Task: estimate the DFT (r2SCAN) result for a Si dangling bond (backed by two N and one O) with added H near the interface of Si4O5N2 on Si(001) (1.9 Å into the a-Si4O5N2 from interface 1) (remark: one site in one model; shallow levels aren't counted; a lower structure may be missing).
Answer: stable charge across the gap of Si 0.00 e

Task: estimate the TASK result for a Si dangling bond (backed by three Si) with N in place of the Si near the interface of HfO2 on Si(001) (0.6 Å into the Si from interface 1, the upper (001) face of Si against HfO2) (remark: one site in one model; shallow levels aren't counted).
Answer: stable charge across the gap of Si 0.00 e

Task: estimate the TASK result for a regular near-interface Si–Si bond in SiO2/Si(110) model 2 (Si side of interface 2, 1.9 Å in, 1×O + 3×Si bonding) (remark: one site in one model; shallow levels aren't counted).
Answer: stable charge across the gap of Si 0.00 e

Q: What does TASK give for N_2O≡Si dangling bond near the Si(001)/Si2N2O interface (3.5 Å into the a-Si2N2O from interface 1) (remark: one site in one model; shallow levels aren't counted)?
A: The stable charge across the gap of Si is 0.00 e.

Task: estimate the HISS result for a Si dangling bond (backed by two Si and one O) with Al in place of the Si near the interface of HfO2/SiO2 on Si(001) (0.6 Å deep in Si, interface 1, top SiO2/Si(001) interface) (remark: one site in one model; shallow levels aren't counted).
Answer: stable charge across the gap of Si 0.00 e

Task: estimate the hybrid DFT (HSE06) result for P incorporated in place of trivalent Si (bonded to three Si) near the interface of the Al2O3/Si(001) stack (0.9 Å deep in Si, interface 1, top Al2O3/Si(001) interface) (remark: one site in one model; shallow levels aren't counted).
Answer: stable charge across the gap of Si 0.00 e

Q: What does hybrid DFT (HSE06) give for an N dangling bond (back-bonded to two Si atoms) with added H near the Si3N4/Si(001) interface (0.1 Å from interface 2 on the Si side) (remark: one site in one model; shallow levels aren't counted; a lower structure may be missing)?
A: The stable charge across the gap of Si is 0.00 e.